First-principles data

Crystal	Case	Method	Remark	log10 of the molecular desorption rate constant in s⁻¹ at 150 °C	log10 of the molecular desorption rate constant in s⁻¹ at 250 °C
Si-H-terminated α-cristobalite SiO2(101) (4.9 groups/nm²)	tricarbonyl(trimethylenemethane)ruthenium adsorbed, 1.63 nm² cell	transition-state theory on optB88-vdW//r2SCAN+rVV10	not checked against measurements	11.6	12.6